Computed values

Compound & Symmetry & Method & Theoretical band gap Eg [eV] \\
\hline
monoclinic AcCH & C2/m & hybrid DFT (HSE06) & 0.0 \\
rhombohedral CN4Zr5 & R-3m & hybrid DFT (HSE06) & 0.0 \\
Zn3P6N12Cl & R3m & DFT (r2SCAN) & 0.0 \\
LiAgO & I4/mmm & hybrid DFT (HSE06) & 2.4 \\